DFT results

r2SCAN+rVV10 run on C15H8Br2N2 [P-1] finished: bulk over shear modulus = 2.91, longitudinal sound speed = 2.71 km/s, transverse sound speed = 1.32 km/s, mean sound speed = 1.48 km/s, Debye temperature = 192 K, minimum lattice thermal conductivity = 0.57 W/(m K)